First-principles data

Task: estimate the PBE0 result for hafnium-site tantalum adjacent to hafnium-site aluminum in HfO2 (space group Pca21, No. 29) (remark: some electrons of Al_Hf–Ta_Hf(-3) may be the host's own).
Answer: binding energy of the complex (Al_Hf[−1] + Ta_Hf[−2] -> (Al_Hf-Ta_Hf)[−3], positive = bound) -0.05 eV